Simulation summary

crystal & space group & functional & result \\
\hline
Li4Sr3Si2N6 & C2/m & r2SCAN & net magnetic moment 0.00 μB per atom \\
Ta4Nb12C15 & P3m1 & r2SCAN & volume 11.5 Å³ per atom \\
Ga2Ge2AsTe & P-3m1 & r2SCAN+rVV10 & formation energy -0.24 eV per atom \\
KHf4N5 & R-3m & PBEsol & density 10.77 g/cm³; energy above competing phases 15 meV/atom; states at Fermi level 0.18 per eV per atom \\
BaHf2Al20 & Fd-3m & r2SCAN & net magnetic moment 0.00 μB per atom \\
Mg5Rh2Pt4Sn & P4/mmm & PBEsol & shear modulus 63 GPa; Young's modulus 164 GPa \\
K2MgTe2 & P-4m2 & r2SCAN+rVV10 & density 3.40 g/cm³; cohesive energy 2.88 eV/atom \\
VW4MnZn6Al12 & Pm & r2SCAN+rVV10 & formation energy -0.15 eV per atom \\